crystal & symmetry & case & functional & remark & result & experimental value \\
\hline
γ-Ni & - & under biaxial strain of +1.5% in the (110) plane & DFT-PBEsol & - & density of states within about 0.2 eV of the Fermi level 1.716 states/eV per atom; mean Fermi velocity 2.748 10⁵ m/s; spin polarisation near the Fermi level -80.22 %; largest spin moment on one atom 0.621 μB; magnetocrystalline anisotropy (positive for an easy axis) 0.028 meV/atom; magnetocrystalline anisotropy per volume (positive for an easy axis) 0.426 MJ/m³ & unstrained Ni (fcc, Fm-3m): ordered moment 0.6 μB (for Ni, 0 K, neutron diffraction), magnetic anisotropy constant -0.005 MJ/m³ \\
C7H6FN3O4S2 & P1 & - & optB88-vdW & - & computed smallest direct gap 3.584 eV & - \\
YAg3Sb2 & P-3m1 & on the lattice of LaAg3Sb2 & DFT-r2SCAN & - & computed band gap 0.15 eV & - \\
Ti2Mo2AgCu3 & P4mm & - & RPA@r2SCAN & - & formation energy 0.14 eV/atom & - \\
ZrAg3 & P4/nmm & - & OFR2 & doubtful: it includes the strain energy of another functional's geometry & formation energy -0.02 eV/atom & - \\
orthorhombic S₃SeSnV & Ima2 & under biaxial strain of +2% in the (001) plane & HSE03 & - & computed band gap 0.00 eV & - \\
tetragonal Mg₅Y & P4/mmm & - & DFT-HSE06 & doubtful: it includes the strain energy of another functional's geometry & formation energy -0.05 eV/atom & - \\
orthorhombic ordered Mg₀.₂₅Hg₀.₇₅Se & Fmm2 & - & DFT-r2SCAN & doubtful & computed band gap 0.29 eV & - \\
Pb2Bi2S5 & P-3m1 & - & r2SCAN+rVV10 & - & volume 25.5 Å³/atom & - \\
monoclinic Co₄Ni₃Ru & C2/m & - & DFT-r2SCAN & - & net magnetic moment 1.26 μB/atom & - \\
monoclinic ordered Zn₀.₃₇₅Hg₀.₆₂₅S & Pm & - & DFT-r2SCAN & - & formation energy -0.47 eV/atom & - \\
Co5Ni4 & I4/mmm & - & PET-OMat-S (machine-learned potential) & without LO-TO splitting & highest zone-center phonon frequency 265 cm-1 & - \\
monoclinic ordered In₀.₅Al₀.₅P₀.₅Sb₀.₅ & P2₁/m & under biaxial strain of -1% in the (001) plane & DFT-r2SCAN & - & longest distance from Al to its first shell of neighbours 2.517 Å; strain normal to the (001) plane 0.645 % & - \\
triclinic C₅H₅N₃O & P1̄ & 2 GPa & HSE06+D3(BJ) & without LO-TO splitting & highest zone-center phonon frequency 3628 cm-1 & - \\
hexagonal AuPbY & P6₃/mmc & - & DFT-r2SCAN & - & formation energy -0.63 eV/atom & - \\
orthorhombic Fe₅Sn & Cmmm & - & DFT-r2SCAN & - & density of states within about 0.2 eV of the Fermi level 0.622 states/eV per atom; spin polarisation near the Fermi level -46.66 %; largest spin moment on one atom 2.775 μB & - \\
orthorhombic Ga₂InMg₃Pd₂Ru & Amm2 & - & DFT-r2SCAN & - & formation energy -0.45 eV/atom & - \\
NaVS2 & R3m & +2% uniaxial strain along [11-20] & DFT-r2SCAN & not the ground state; doubtful: the cells may be in different spin or electronic states, so their differences needn't come from the stated change & density of states within about 0.2 eV of the Fermi level 0.593 states/eV per atom; mean Fermi velocity 1.046 10⁵ m/s; largest spin moment on one atom 1.882 μB & - \\
orthorhombic Mn₅Ni₇ & Cmmm & - & DFT-r2SCAN & - & density of states within about 0.4 eV of the Fermi level 0.639 states/eV per atom; spin polarisation near the Fermi level -48.24 %; shear modulus (Hill average) 59.68 GPa; Young's modulus (Hill average) 158.2 GPa; largest spin moment on one atom 3.742 μB; Poisson's ratio (Hill average) 0.325 & - \\
orthorhombic AlCaIrSn & Cmc2₁ & 2 GPa & optB88-vdW & - & computed band gap 0.00 eV & - \\
SO2Cl2 & Fdd2 & at 1 GPa & r2SCAN+D3(BJ) & doubtful: it relaxed to a cell whose proportions differ from the given one's by over 8% & volume 19.2 Å³/atom & - \\
BaSiF6 & Fm-3m & - & DFT-PBEsol & - & bulk modulus 49 GPa & - \\
rhombohedral Ag₃Ru₄ & R3̄m & - & DFT-r2SCAN & - & lattice constant a 2.745 Å; lattice constant c 48.82 Å; density 11.38 g/cm³; mean distance to the nearest neighbour 2.629 Å; shortest distance from Ru to its first shell of neighbours 2.542 Å; longest distance from Ru to its first shell of neighbours 2.921 Å & - \\
orthorhombic Fe₇Ni & Pmmm & - & EAM (force field) & - & volume 11.7 Å³/atom & - \\
orthorhombic Ga₂MgN₄Sn & Pmm2 & - & SevenNet-l3i5 (machine-learned potential) & - & volume 13.1 Å³/atom & - \\
Sn3Ge2 & Imm2 & -1.5% uniaxial strain along [001] & DFT-r2SCAN & - & density of states within about 0.2 eV of the Fermi level 0.054 states/eV per atom; energy relative to the unstrained cell 1.316 meV/atom; uniaxial stress, positive in tension -0.865 GPa & - \\
cubic ILi₆O₅P & F4̄3m & under biaxial strain of +2% in the (001) plane & DFT-PBEsol & - & volume 11.7 Å³/atom & - \\
rhombohedral Co₃CuNb₂ & R3̄m & - & SevenNet-0 (machine-learned potential) & without LO-TO splitting & highest zone-center phonon frequency 324 cm-1 & - \\
cubic Ru₃V & Pm3̄m & - & DFT-r2SCAN & - & bulk modulus 300 GPa & - \\
ScNb2Al4 & I4/mmm & - & DFT-HSE06 & doubtful: it includes the strain energy of another functional's geometry & formation energy -0.48 eV/atom & - \\
tetragonal CFe₂LaZn₂ & P4/mmm & in the unit cell of LaRu₂Zn₂C & DFT-PBEsol & - & elastic constant C13 58.39 GPa; elastic constant C33 161.8 GPa; elastic constant C44 68.32 GPa; largest spin moment on one atom 1.862 μB; Poisson's ratio (Hill average) 0.267; longitudinal speed of sound in a polycrystal 4.474 km/s & - \\
Ir2PtCu & P4/mmm & - & DFT-HSE06 & - & lowest optical phonon at the zone centre (negative if imaginary) 94.24 cm⁻¹ & - \\